With r²SCAN+rVV10, we obtain for Ca3BiP (calcium bismuth phosphide) (space group R-3c) a m*_DOS (electrons) of 0.15 m₀, an effective DOS Nc (T = 300 K) of 1.5e+18 cm⁻³, a ΔE to next CB of 0.07 eV, a mh of 0.28 m₀, a hole density-of-states effective mass of 0.35 m₀ and an effective DOS Nv (T = 300 K) of 5.2e+18 cm⁻³.

With r2SCAN, we obtain for InNbO4 (indium niobate) (space group Cmmm) a m*_DOS (electrons) of 0.81 m₀, an effective DOS Nc (T = 300 K) of 1.8e+19 cm⁻³, a ΔE to next CB of 1.49 eV, a mh of 2.1 m₀, a hole density-of-states effective mass of 2.0 m₀ and an effective DOS Nv (T = 300 K) of 7.1e+19 cm⁻³.

With r²SCAN+rVV10, we obtain for KPdH2Cl8 (space group P-1) a m*_DOS (electrons) of 7.8 m₀, an effective DOS Nc (T = 300 K) of 5.4e+20 cm⁻³, an energy offset of the next same-spin conduction band of 0.84 eV, a ΔE from CBM to opposite-spin CBM of 0.69 eV, a mh of 4.4 m₀ and a hole density-of-states effective mass of 3.9 m₀.

Calculations on Rb2LiScCl6 (rubidium lithium scandium chloride) (space group Fm-3m) with r²SCAN+rVV10 yield a m*_DOS (electrons) of 10 m₀, an effective DOS Nc (T = 300 K) of 8.2e+20 cm⁻³, a ΔE to next CB of 0.00 eV, a mh of 1.8 m₀, a hole density-of-states effective mass of 7.3 m₀ and an effective DOS Nv (T = 300 K) of 4.9e+20 cm⁻³.